Computed values

When Ga₃Ir [P4₂/mnm] is calculated with GGA-PBE, the density of states within about 0.4 eV of the Fermi level is 0.207 states/eV per atom. When MoHf₃S₈ [P3̄m1] is calculated with LDA (VWN), the density of states within about 0.4 eV of the Fermi level is 0.257 states/eV per atom. When Hf2ZrNb3N6 [P3m1] (+2% biaxial strain in the (0001) plane, other dimensions held) is calculated with WC, the density of states within about 0.4 eV of the Fermi level is 0.395 states/eV per atom. When Ge₂Pb₅C₅ [P3m1] (1 GPa) is calculated with optB88-vdW, the density of states within about 0.4 eV of the Fermi level is 0.339 states/eV per atom. We ran GGA-PBEsol on C14 Al₂Hf [P6₃/mmc] ((0001) biaxial strain, ε = +0.8%) and found that its density of states within about 0.4 eV of the Fermi level is 0.367 states/eV per atom, its energy relative to the unstrained cell is 1.835 meV/atom and its mean in-plane stress, positive in tension is 2.202 GPa. We ran r²SCAN+rVV10 on arsenic [Cmce] (2 GPa) and found that its density of states within about 0.4 eV of the Fermi level is 0.105 states/eV per atom. When GaIn₂HgMg₂ [Pm] is calculated with GGA-PBEsol, the density of states within about 0.4 eV of the Fermi level is 0.385 states/eV per atom. When ordered TiTa₀.₅Nb₀.₅Si₄ [Cm] (uniaxial strain ε = -0.5% along [001]) is calculated with GGA-PBEsol, the density of states within about 0.4 eV of the Fermi level is 0.400 states/eV per atom, the energy relative to the unstrained cell is 0.206 meV/atom and the uniaxial stress, positive in tension is -0.856 GPa. When Ga₂V₃N [P4₁32] is calculated with TPSS, the density of states within about 0.4 eV of the Fermi level is 0.611 states/eV per atom. We ran GGA-PBEsol on V₂Ti₄HfN₇ [R3m] ((0001) biaxial strain, ε = -0.75%) and found that its density of states within about 0.4 eV of the Fermi level is 0.490 states/eV per atom, its energy relative to the unstrained cell is 1.744 meV/atom and its mean in-plane stress, positive in tension is -4.013 GPa. When ZrPtS2Se2 [P-3m1] is calculated with r²SCAN+D3(BJ), the density of states within about 0.4 eV of the Fermi level is 0.107 states/eV per atom. We ran GGA-PBE on HfZr5N6 [C2/m] (+1.5% uniaxial strain along [001], other dimensions held) and found that its density of states within about 0.4 eV of the Fermi level is 0.328 states/eV per atom, its energy relative to the unstrained cell is 3.536 meV/atom and its uniaxial stress, positive in tension is 6.676 GPa. When HfW₃S₈ [P6̄m2] ((0001) biaxial strain, ε = -1%) is calculated with PBE+D3(BJ), the density of states within about 0.4 eV of the Fermi level is 0.110 states/eV per atom, the energy relative to the unstrained cell is 3.283 meV/atom and the mean in-plane stress, positive in tension is -2.805 GPa. When Co₇Mo₄Ta₂ [R3m] is calculated with GGA-PBEsol, the density of states within about 0.4 eV of the Fermi level is 1.198 states/eV per atom, the spin polarisation near the Fermi level is -1.47 % and the largest spin moment on one atom is 0.368 μB. When Ta₅Zr₃C₈ [R3̄m] (uniaxial strain ε = +0.8% along [0001]) is calculated with GGA-PBE, the density of states within about 0.4 eV of the Fermi level is 0.281 states/eV per atom. When VMo₂WS₈ [Pmm2] ((001) biaxial strain, ε = +3%) is calculated with GFN1-xTB (tight binding), the density of states within about 0.4 eV of the Fermi level is 0.475 states/eV per atom, the energy relative to the unstrained cell is 10.79 meV/atom and the mean in-plane stress, positive in tension is 3.024 GPa. We ran optB88-vdW on TaNb3O8 [P2/m] and found that its density of states within about 0.4 eV of the Fermi level is 0.444 states/eV per atom. We ran GGA-PBEsol on Ni₅Pt₄Fe₃ [Pmmm] (uniaxial strain ε = +2.4% along [001]) and found that its density of states within about 0.4 eV of the Fermi level is 0.963 states/eV per atom, its spin polarisation near the Fermi level is -48.46 %, its largest spin moment on one atom is 3.006 μB, its energy relative to the unstrained cell is 4.305 meV/atom and its uniaxial stress, positive in tension is 4.786 GPa. When Ti₂WHfO₈ [Pmm2] (+1.5% biaxial (001) strain at constant perpendicular cell length) is calculated with GGA-PBEsol, the density of states within about 0.4 eV of the Fermi level is 0.158 states/eV per atom, the energy relative to the unstrained cell is 7.588 meV/atom and the mean in-plane stress, positive in tension is 4.522 GPa. When ordered ScTa₀.₅Nb₀.₅N₂ [P3m1] is calculated with r²SCAN, the density of states within about 0.4 eV of the Fermi level is 0.106 states/eV per atom. When Mo₂NbN₃ [P3̄m1] is calculated with LDA, the density of states within about 0.4 eV of the Fermi level is 0.441 states/eV per atom. When AlTi₂O₄ [Fd3̄m] (3 GPa) is calculated with GFN1-xTB (tight binding), the density of states within about 0.4 eV of the Fermi level is 1.192 states/eV per atom. When Re₂PbO₆ [R3̄m] is calculated with r²SCAN, the density of states within about 0.4 eV of the Fermi level is 0.382 states/eV per atom. When rutile vanadium dioxide [P4₂/mnm] (AFM, alternating (001) planes) is calculated with GGA-PBE, the density of states within about 0.4 eV of the Fermi level is 0.804 states/eV per atom and the energy relative to the ferromagnetic start is 84.13 meV per V atom. When Ni5AuZn6 [Pmmm] (+1% uniaxial strain along [100]) is calculated with AM05, the density of states within about 0.4 eV of the Fermi level is 0.348 states/eV per atom. We ran optB88-vdW on TaWSe4 [C2/m] (+1.5% biaxial strain in the (100) plane) (remark: doubtful) and found that its density of states within about 0.4 eV of the Fermi level is 0.458 states/eV per atom. We ran GGA-PBEsol on ordered Ta₀.₅Nb₀.₅Al₃ [C2/m] (+2.4% [001] uniaxial strain, lateral dimensions fixed) and found that its density of states within about 0.4 eV of the Fermi level is 0.179 states/eV per atom, its energy relative to the unstrained cell is 7.356 meV/atom and its uniaxial stress, positive in tension is 6.236 GPa. When Si₈C₃Ge₅ [Pm] (8 GPa) is calculated with r²SCAN, the density of states within about 0.4 eV of the Fermi level is 0.117 states/eV per atom. When Si₇C [C2/m] ((001) biaxial strain, ε = +1.5%) is calculated with GFN1-xTB (tight binding), the density of states within about 0.4 eV of the Fermi level is 0.120 states/eV per atom. We ran GGA-PBE on Mn₂RhBa₃O₉ [R3m] (remark: doubtful) and found that its density of states within about 0.4 eV of the Fermi level is 0.314 states/eV per atom and its spin polarisation near the Fermi level is -37.66 %. We ran LDA on GaB2Sb3 [P3m1] and found that its density of states within about 0.4 eV of the Fermi level is 0.132 states/eV per atom. When Mo₂WTaS₈ [Imm2] ((010) biaxial strain, ε = +3.6%) is calculated with r²SCAN+rVV10, the density of states within about 0.4 eV of the Fermi level is 0.193 states/eV per atom.